DFT results

* clean (110) surface of tungsten in comparison with amorphous HfO2 bearing 6.7 OH per square nanometer, initial uptake of tetrakis(dimethylamido)hafnium after the inhibitor (dimethylamino)trimethylsilane (100 Pa; a full layer wherever it stays), precursor pressure at the surface 10 Pa: transition-state theory on rev-vdW-DF2//r2SCAN+rVV10 (no better than guessing on published processes) (remark: this method missed its lab check on sticking probabilities; first steps on ideal surfaces, not a film's selectivity; one patch of a glass that a learned potential made; the limits are for a further step that takes 1 s or no time; this approach missed its lab check on selectivity; uptake on HfO2 is rough; uptake on W(110) may be too high) lower limit of log10 of the uptake-rate ratio W(110)/HfO2 at 150 °C -7.2, lower limit of log10 of the uptake-rate ratio W(110)/HfO2 at 250 °C -5.8, upper limit of log10 of the uptake rate on W(110) over that on HfO2 at 150 °C 5.7, upper limit of log10 of the uptake rate on W(110) over that on HfO2 at 250 °C 4.6